{"formula": "InGaSSe2", "sg": "Cc", "case": "-0.5% biaxial strain in the (010) plane", "xc": "HISS", "computed Eg [eV]": 2.5}
{"formula": "CaMgAu2Al", "sg": "F222", "xc": "HSE06", "electronic density of states near the Fermi level (within about 0.4 eV) [states/eV per atom]": 0.396}
{"formula": "ZnHfN2", "sg": "P3m1", "xc": "B1WC", "computed Eg [eV]": 3.4}
{"formula": "sodium silver antimonide (Na3Ag3Sb2)", "sg": "R-3m", "xc": "vdW-DF2", "wavenumber of the lowest-lying optical phonon at the Brillouin zone centre (negative if imaginary) [cm⁻¹]": 30.22}
{"formula": "Mg7ZnSn4", "sg": "P-43m", "xc": "PBEsol+D3(BJ)", "formation enthalpy [eV/atom]": -0.1}
{"formula": "Ti-Nb-Mo compound TiNb2Mo", "sg": "F-43m", "xc": "PET-OMat-S (machine-learned potential)", "wavenumber of the lowest-lying optical phonon at the Brillouin zone centre (negative if imaginary) [cm⁻¹]": 134.4}
{"formula": "radium nitride (RaN2)", "sg": "C2/c", "xc": "HSE06", "computed Eg [eV]": 0.0}
{"formula": "lime (CaO)", "expt.": "static permittivity 11.8 (283 K, at 2 MHz)", "xc": "r²SCAN+D3(BJ)-ATM", "static dielectric constant ε0": 14}